Calculated properties

MACE-MPA-0+D3(BJ) (machine-learned potential) run on stannite Cu2HgGeS4 (I-42m), +3.38% shear strain between [001] and [110] finished: E_strained − E_unstrained = 1.999 meV per atom, shear component of the stress tensor = 0.973 GPa
r2SCAN run on K2CdSiTe4 (I-42m, no. 121), under +2.4% shear between [110] and [001] finished: E_strained − E_unstrained = 0.537 meV per atom, shear component of the stress tensor = 0.214 GPa